DFT results

## B<sub>2</sub>O<sub>4</sub>Pb (P2<sub>1</sub>/c)
DFT (r2SCAN) results
B<sub>0</sub>: 101 GPa